DFT results

We ran r2SCAN+rVV10 shifted to the HSE06 gap on HoAgTe$_2$ in P-42$_1$m, #113 and found that its refractive index perpendicular to the c axis at 589 nm is 3.77 and its refractive index for 589 nm light polarised parallel to the c-axis is 3.70.
We ran r2SCAN+rVV10 shifted to the HSE06 gap on monoclinic CeAg₂HgCl₈ in P2/m, #10 and found that its index of refraction for b-polarized light (589 nm) is 2.37, its refractive index at 589 nm in a direction 41° from the a axis is 2.54 and its n (λ = 589 nm, E at 44° to c) is 2.90.
We ran r2SCAN shifted to the HSE06 gap+SOC on BiAlO$_3$ in Pmc2$_1$, #26 and found that its a-axis refractive index at 589 nm is 2.46, its index of refraction for b-polarized light (589 nm) is 2.35 and its refractive index for 589 nm light polarised parallel to the c-axis is 2.26.
When Cs$_2$PdH$_4$F$_{10}$ in P2$_1$/c, #14 is calculated with r2SCAN shifted to the HSE06 gap, the n (λ = 589 nm, E at 7° to c) is 1.51, the index of refraction for b-polarized light (589 nm) is 1.53 and the refractive index at 589 nm nearly parallel to a* is 1.56.
When CrUMoO$_6$ in P-31c, #163 is calculated with r2SCAN+U shifted to the HSE06 gap, the refractive index perpendicular to the c axis at 589 nm is 2.99 and the refractive index for 589 nm light polarised parallel to the c-axis is 2.73.
We ran r2SCAN shifted to the HSE06 gap on LiLuCu2F8 in I422 and found that its refractive index perpendicular to the c axis at 589 nm is 1.51 and its refractive index for 589 nm light polarised parallel to the c-axis is 1.55.
When AgBSe2 in Cm is calculated with r2SCAN+rVV10 shifted to the HSE06 gap, the n (λ = 589 nm, E at 7° to c) is 2.73, the index of refraction for b-polarized light (589 nm) is 2.76 and the refractive index at 589 nm nearly parallel to a* is 3.02.
We ran r2SCAN+U+rVV10 shifted to the HSE06 gap on TlMnSbI$_6$ in P312, #149 and found that its refractive index perpendicular to the c axis at 589 nm is 2.78 and its refractive index for 589 nm light polarised parallel to the c-axis is 2.71.
When TlYZnSe3 in Cmcm is calculated with r2SCAN+rVV10 shifted to the HSE06 gap, the a-axis refractive index at 589 nm is 2.91, the index of refraction for b-polarized light (589 nm) is 2.86 and the refractive index for 589 nm light polarised parallel to the c-axis is 2.86.
We ran r2SCAN shifted to the HSE06 gap on Li2Mg2Si4O11 in P-1 and found that its refractive index at 589 nm in a direction 29° from the a axis is 1.60, its n(589 nm) at 44° from the b axis is 1.60 and its n(589 nm) at 48° from the b axis is 1.61.
We ran r2SCAN+rVV10 shifted to the HSE06 gap on C14H19NO5S in P21 and found that its n (λ = 589 nm, E at 27° to c) is 1.59, its index of refraction for b-polarized light (589 nm) is 1.68 and its refractive index at 589 nm in a direction 29° from the a axis is 1.71.
We ran r2SCAN shifted to the HSE06 gap+SOC on Rb3Na2TlBi2 in P3m1 and found that its refractive index perpendicular to the c axis at 589 nm is 2.55 and its refractive index for 589 nm light polarised parallel to the c-axis is 2.63.